## KNa2BN2 in I4/mmm
PBEsol results
E_f: -0.5 eV per atom

## Al2BiLaO6 in R3, (0001)-plane biaxial strain: +3%
CAM-B3LYP+SOC results
calculated direct band gap: 6.751 eV

## Ga2Na2SeTe3 in C2
r2SCAN results
hole effective mass (harmonic mean over directions): 0.456 m0

## Au5Co in Cmmm
HSE06 results
remark: not the ground state
magnetization M: 0.3 Bohr magnetons per atom

## Ni5Co4 in I4/mmm
PBEsol results
shear sound speed (polycrystalline): 3.588 km s⁻¹
Debye characteristic temperature from elastic data: 545.9 K

## Al4Rh2Ru4NbTi in C2/m
MS-PBEl results
E_f: -0.9 eV per atom

## BiSn2SbTe5 in R3m
r2SCAN+rVV10 results
remark: without LO-TO splitting
highest optical phonon frequency at Γ: 161 cm-1

## Al2In3P2As3 in R3m
HISS results
atomic volume: 25 Å³ per atom

## YCaS2 in P4/mmm
vdW-DF3-opt2 results
lowest zone-center optical phonon frequency (negative if imaginary): 120.4 cm-1

## Ga2InSb3 in P63mc
PBEsol results
C44: 20.56 GPa
ν_H: 0.280
Vickers hardness (empirical model): 3.703 GPa
longitudinal wave velocity of the polycrystalline aggregate: 3.778 km s⁻¹
shear sound speed (polycrystalline): 2.090 km s⁻¹
Debye characteristic temperature from elastic data: 221.8 K

## Zn3Mg3S4Se2 in P3m1, using the Cd3Zn3S4Se2 cell parameters
HSE06 results
calculated direct band gap: 2.625 eV

## HfZr3C in Pm-3m, on the lattice of HfZr3O
HSE06 results
calculated energy gap: 0.0 eV